First-principles data

According to DFT-r2SCAN, tantalum tetratelluride (No. 124) (remark: without LO-TO splitting) has a top optical phonon of 177 cm-1.

At the DFT (LDA) level, InPbS3 (No. 162) (remark: without LO-TO splitting) shows a top optical phonon of 310 cm-1.

At the PET-OMat-S (machine-learned potential) level, SrRuO3 (I4/mcm) (+0.5% biaxial strain in the (110) plane) (remark: without LO-TO splitting) shows a top optical phonon of 617 cm-1.

According to r2SCAN+D3(BJ), HfS2SnTe2 (No. 156) (+2% strain applied along the [11-20] axis) (remark: without LO-TO splitting) has a top optical phonon of 296 cm-1.

According to SevenNet-0 (machine-learned potential), CoFeNi5Pt (No. 123) (remark: without LO-TO splitting) has a top optical phonon of 246 cm-1.

According to DFT-HSE06, CrC (Fm-3m) (-1.6% biaxial strain in the (110) plane) (remark: without LO-TO splitting) has a top optical phonon of 498 cm-1.

At the DFT-HSE06 level, Ni5Ta (No. 189) (uniaxially strained by -4.5% along [0001], zero transverse strain) (remark: without LO-TO splitting) shows a top optical phonon of 350 cm-1.

At the vdW-DF-cx level, GeMgSe2 (No. 164) (remark: without LO-TO splitting) shows a top optical phonon of 283 cm-1.

According to rVV10, GaF (Imma) (remark: without LO-TO splitting) has a top optical phonon of 334 cm-1.

According to HSE06+D3(BJ), F6NO2Ru (No. 65) (under 1.5 GPa) (remark: without LO-TO splitting) has a top optical phonon of 2529 cm-1.

At the DFT-HSE06 level, O9PbTi4 (No. 5) (remark: without LO-TO splitting) shows a top optical phonon of 881 cm-1.

According to DFT-PBEsol, O7Si2SrTi (No. 63) (-0.75% strain applied along the [001] axis) (remark: without LO-TO splitting) has a top optical phonon of 1226 cm-1.

At the DFT-PBEsol level, cubic titanium trialuminide (remark: without LO-TO splitting) shows a top optical phonon of 352 cm-1.

At the DFT-r2SCAN level, AuCa2Pd (No. 225) (remark: without LO-TO splitting) shows a top optical phonon of 213 cm-1.

At the PET-OMAD-S (machine-learned potential) level, HfZrW2Ge2 (I4mm) (on the lattice of HfZrV2Ge2) (remark: without LO-TO splitting) shows a top optical phonon of 281 cm-1.

According to DFT-HSE06, Ag2BaPtSi (No. 107) (remark: without LO-TO splitting) has a top optical phonon of 350 cm-1.